Simulation summary

| crystal | symmetry | case | theory | result | experiment |
|---|---|---|---|---|---|
| ordered YSc0.5Ga0.5N2 | I-4m2 | - | r2SCAN | ρ 5.666 g/cm³; average nearest-neighbor distance ⟨d_NN⟩ 2.211 Å; a 4.744 Å; cell length c 9.077 Å; average distance from the Ga site to its 2 nearest neighbors 2.138 Å | - |
| Co3 Hf8 Ni1 | P4/mmm | +2.25% biaxial strain in the (001) plane | PBEsol+DMFT | highest long-lived on-site d-electron moment in the paramagnetic (PM) phase 0.607 μB; largest instantaneous d-shell magnetic moment 1.518 μB; effective mass enhancement 1.565 | - |
| ordered Ga0.5Al1.5BN3 | P3m1 | at 5 GPa | r2SCAN | hole effective mass (harmonic mean over directions) 0.821 m_e | - |
| C15 Au2Pb | - | - | r2SCAN | a 8.045 Å; ρ 15.34 g/cm³; average nearest-neighbor distance ⟨d_NN⟩ 3.008 Å; d_min(Pb–first shell) 3.335 Å; longest Pb–X distance (X = first-shell neighbor) 3.484 Å | a = 7.92 Å (fcc) |